DFT results

Sn2Nb2O5 in P2_1/c, No. 14 by r2SCAN+rVV10 => net spin moment 0.00 Bohr magnetons per atom
Ca2Cu5N3 in Amm2, No. 38 by DFT-r2SCAN (remark: the magnetic order is undecided) => net spin moment 0.01 Bohr magnetons per atom